First-principles data

formula, space group, system, functional, B-F bond distance at the defect site [Å]
4H-silicon carbide, "P63mc, #186", "F_i–B_C, 4H polytype, charge state +1, point group Cs", HSE06 at r2SCAN's lattice, 1.425